When MgZnSi2N4 [Pc, no. 7] is calculated with MACE-MPA-0 (machine-learned potential), the mixing energy relative to ZnSiN2 and MgSiN2 in the Pna21 structure is -9.622 meV/atom.